Simulation summary

Crystal  Case  Functional  Remark  Core-level O 1s binding-energy shift (relative to its element's mean in the defect-free film) [eV]
am-InGaZnO₄  O atom (neighbours In at 2.10 Å (which has 5 O), In at 2.13 Å (5 O), In at 2.18 Å (6 O); 2.51 Å from the defect) at interstitial H (charge -1; as H on metal; nearest metals Zn at 1.7 Å, Zn at 1.7 Å, Ga at 2.2 Å, In at 2.8 Å and In at 3.0 Å)  LAK ΔSCF on r²SCAN geometries  not checked against measurements; a learned potential made the glass; usually not the lowest form at this charge; without the cell's charged background, about 0.2 eV higher per unit of positive charge  -1.22